Formula, Case, Theory, Remark, Result
bare W(110), "ordered monolayer of the carboxylic acid C12H22O2 (R-COOH → RCOO* + ½ H2, R = undec-10-enyl), 4.04 molecules per nm², 2 per cell", BEEF-vdW on rev-vdW-DF2 geometries, "not checked against measurements; a carboxylate has bent over, and binds through its carbon too", "reaction energy per molecule (from the uncoated surface and the gas, negative if favourable) -2.44 eV"
unmodified nickel (111), "ordered monolayer of the phosphonic acid C11H23O3P (R-PO(OH)2 → RPO3H* + ½ H2, R = undec-10-enyl), 3.21 molecules per square nanometre, with 1 in the computational cell", optB88-vdW on rev-vdW-DF2 geometries, not checked against measurements, "reaction energy per molecule (from the uncoated surface and the gas, negative if favourable) -2.74 eV"
unmodified aluminum (111), "ordered monolayer of the carboxylic acid C9H18O2 (R-COOH → RCOO* + ½ H2, R = octyl), 4.15 molecules per square nanometre, with 2 in the computational cell", r²SCAN+rVV10 on rev-vdW-DF2 geometries, not checked against measurements; a thicker slab binds a little more weakly, "reaction energy per molecule (from the uncoated surface and the gas, negative if favourable) -2.35 eV"
pristine (110) face of RuAl, "ordered monolayer of the carboxylic acid C19H38O2 (R-COOH → RCOO* + ½ H2, R = octadecyl), 5.32 molecules per square nanometre, with 2 in the computational cell", rev-vdW-DF2, not checked against measurements; r2SCAN+rVV10's magnetism here may be an artefact, "reaction energy per molecule (from the uncoated surface and the gas, negative if favourable) -2.83 eV; reaction energy per area (from the uncoated surface and the gas, negative if favourable) -15.0 eV/nm²; work function of the uncoated surface 4.98 eV"
bare RuO2(110), "ordered monolayer of the amine C8H19N (R-NH2 → RNH2*, R = octyl), 3.4 molecules per nm², 2 per cell", optB88-vdW on rev-vdW-DF2 geometries, "not checked against measurements; r2SCAN+rVV10's magnetism here may be an artefact; without spin, though the layer may be magnetic", "reaction energy per molecule (from the uncoated surface and the gas, negative if favourable) -2.81 eV"
bare Mo(110), "ordered monolayer of the carboxylic acid C12H25NO2 (R-COOH → RCOO* + ½ H2, R = 11-aminoundecyl), 4.77 molecules per nm², 1 per cell", rev-vdW-DF2, "not checked against measurements; a carboxylate has bent over, and binds through its carbon too", "reaction energy per molecule (from the uncoated surface and the gas, negative if favourable) -3.27 eV; reaction energy per area (from the uncoated surface and the gas, negative if favourable) -15.6 eV/nm²"
bare α-Al2O3(0001) slab, "ordered monolayer of the phosphonic acid C6H2F5O3P (R-PO(OH)2 → RPO3H* + H*, R = pentafluorophenyl, H* on a surface anion), 2.04 molecules per square nanometre, with 2 in the computational cell", r²SCAN+rVV10 on rev-vdW-DF2 geometries, "not checked against measurements; protons moved, so the layer isn't quite the equation's product; includes a rearrangement of the surface", "reaction energy per molecule (from the uncoated surface and the gas, negative if favourable) -4.66 eV"
bare Ta(110), "ordered monolayer of the carboxylic acid C13H26O2 (R-COOH → RCOO* + ½ H2, R = dodecyl), 5.21 molecules per nm², 2 per cell", r²SCAN+rVV10 on rev-vdW-DF2 geometries, "not checked against measurements; a carboxylate has bent over, and binds through its carbon too", "reaction energy per molecule (from the uncoated surface and the gas, negative if favourable) -4.40 eV"
bare (001) surface of the monoclinic polymorph of ZrO2, "ordered monolayer of the sulfonic acid C18H38O3S (R-SO3H → RSO3* + H*, R = octadecyl, H* on a surface anion), 3.73 molecules per square nanometre, with 1 in the computational cell", r²SCAN+rVV10 on rev-vdW-DF2 geometries, not checked against measurements; the surface may rebuild to a lower form, "reaction energy per molecule (from the uncoated surface and the gas, negative if favourable) -4.52 eV"
unmodified iridium (111), "ordered monolayer of the carboxylic acid C7H6O2 (R-COOH → RCOO* + ½ H2, R = phenyl), 4.49 molecules per square nanometre, with 2 in the computational cell", rev-vdW-DF2, not checked against measurements; a thicker slab probably binds a little more strongly, "reaction energy per molecule (from the uncoated surface and the gas, negative if favourable) -1.09 eV; reaction energy per area (from the uncoated surface and the gas, negative if favourable) -4.9 eV/nm²"
adsorbate-free rutile-type SnO2(110), "ordered monolayer of the carboxylic acid C12H25NO2 (R-COOH → RCOO* + H*, R = 11-aminoundecyl, H* on a surface anion), 3.11 molecules per square nanometre, with 2 in the computational cell", r²SCAN+rVV10 on rev-vdW-DF2 geometries, not checked against measurements; sensitive to the slab's thickness, "reaction energy per molecule (from the uncoated surface and the gas, negative if favourable) -3.54 eV"
pristine (100) face of TiN, "ordered monolayer of the phosphonic acid C11H25O4P (R-PO(OH)2 → RPO3H* + ½ H2, R = 11-hydroxyundecyl), 3.2 molecules per square nanometre, with 2 in the computational cell", r²SCAN+rVV10 on rev-vdW-DF2 geometries, not checked against measurements, "reaction energy per molecule (from the uncoated surface and the gas, negative if favourable) -4.25 eV; work function of the uncoated surface 2.79 eV"
pristine (10-10) surface of wurtzite ZnO, "ordered monolayer of the thiol C11H24OS (R-SH → RS* + H*, R = 11-hydroxyundecyl, H* on a surface anion), 2.98 molecules per square nanometre, with 1 in the computational cell", r²SCAN+rVV10 on rev-vdW-DF2 geometries, not checked against measurements, "reaction energy per molecule (from the uncoated surface and the gas, negative if favourable) -2.99 eV"
unmodified cobalt (0001), "ordered monolayer of the amine C10H6F17N (R-NH2 → RNH2*, R = 1H,1H,2H,2H-perfluorodecyl), 2.72 molecules per square nanometre, with 1 in the computational cell", rev-vdW-DF2, not checked against measurements, "reaction energy per molecule (from the uncoated surface and the gas, negative if favourable) -1.63 eV; reaction energy per area (from the uncoated surface and the gas, negative if favourable) -4.4 eV/nm²; work function of the uncoated surface 5.23 eV"
"bare tetragonal SrTiO3(001), SrO-ended", "ordered monolayer of the carboxylic acid C11H5F17O2 (R-COOH → RCOO* + H*, R = 1H,1H,2H,2H-perfluorodecyl, H* on a surface anion), 2.2 molecules per square nanometre, with 2 in the computational cell", BEEF-vdW on rev-vdW-DF2 geometries, not checked against measurements, "reaction energy per molecule (from the uncoated surface and the gas, negative if favourable) -3.05 eV"
"bare CoSi2(111), ending in a Si-Co-Si trilayer", "ordered monolayer of the amine C10H6F17N (R-NH2 → RNH2*, R = 1H,1H,2H,2H-perfluorodecyl), 2.34 molecules per square nanometre, with 2 in the computational cell", BEEF-vdW on rev-vdW-DF2 geometries, not checked against measurements, "reaction energy per molecule (from the uncoated surface and the gas, negative if favourable) -1.54 eV; work function of the uncoated surface 5.37 eV"
unmodified gold (111), "ordered monolayer of the phosphonic acid C11H23O3P (R-PO(OH)2 → RPO3H* + ½ H2, R = undec-10-enyl), 3.43 molecules per square nanometre, with 1 in the computational cell", optB88-vdW on rev-vdW-DF2 geometries, not checked against measurements; without the herringbone reconstruction, "reaction energy per molecule (from the uncoated surface and the gas, negative if favourable) -1.68 eV"
pristine (10-10) face of AlN, "ordered monolayer of the phosphonic acid C6H6F9O3P (R-PO(OH)2 → RPO3H* + H*, R = 1H,1H,2H,2H-perfluorohexyl, H* on a surface anion), 2.59 molecules per square nanometre, with 2 in the computational cell", BEEF-vdW on rev-vdW-DF2 geometries, "not checked against measurements; protons moved, so the layer isn't quite the equation's product", "reaction energy per molecule (from the uncoated surface and the gas, negative if favourable) -6.59 eV"
unmodified rhenium (0001), "ordered monolayer of the carboxylic acid C11H5F17O2 (R-COOH → RCOO* + ½ H2, R = 1H,1H,2H,2H-perfluorodecyl), 2.54 molecules per square nanometre, with 1 in the computational cell", r²SCAN+rVV10 on rev-vdW-DF2 geometries, not checked against measurements, "reaction energy per molecule (from the uncoated surface and the gas, negative if favourable) -2.31 eV; work function of the uncoated surface 5.17 eV"
bare Pd(111), "ordered monolayer of the thiol C8H18S (R-SH → RS* + ½ H2, R = octyl), 4.36 molecules per nm², 2 per cell", BEEF-vdW on rev-vdW-DF2 geometries, not checked against measurements; r2SCAN+rVV10's magnetism here may be an artefact, "reaction energy per molecule (from the uncoated surface and the gas, negative if favourable) -1.52 eV; work function of the uncoated surface 5.47 eV"
pristine (100) face of MgO, "ordered monolayer of the sulfonic acid C8H18O3S (R-SO3H → RSO3* + H*, R = octyl, H* on a surface anion), 3.25 molecules per square nanometre, with 2 in the computational cell", rev-vdW-DF2, not checked against measurements, "reaction energy per molecule (from the uncoated surface and the gas, negative if favourable) -2.62 eV; reaction energy per area (from the uncoated surface and the gas, negative if favourable) -8.5 eV/nm²"
bare (101)-oriented anatase TiO2 substrate, "ordered monolayer of the carboxylic acid C8H8O2 (R-COOH → RCOO* + H*, R = benzyl, H* on a surface anion), 5.17 molecules per square nanometre, with 2 in the computational cell", r²SCAN+rVV10 on rev-vdW-DF2 geometries, not checked against measurements, "reaction energy per molecule (from the uncoated surface and the gas, negative if favourable) -1.58 eV"
"tetragonal W2N of β-Mo2N type, bare (001) surface", "ordered monolayer of the carboxylic acid C7H6O2 (R-COOH → RCOO* + ½ H2, R = phenyl), 3.64 molecules per square nanometre, with 2 in the computational cell", BEEF-vdW on rev-vdW-DF2 geometries, "not checked against measurements; the uncoated surface has a lower, rebuilt form; a carboxylate has bent over, and binds through its carbon too; a ring has leant over, and binds through its carbons", "reaction energy per molecule (from the uncoated surface and the gas, negative if favourable) -2.57 eV"
adsorbate-free rutile-type GeO2(110), "ordered monolayer of the sulfonic acid C12H26O3S (R-SO3H → RSO3* + H*, R = dodecyl, H* on a surface anion), 2.8 molecules per square nanometre, with 1 in the computational cell", optB88-vdW on rev-vdW-DF2 geometries, not checked against measurements; sensitive to the slab's thickness, "reaction energy per molecule (from the uncoated surface and the gas, negative if favourable) -3.69 eV"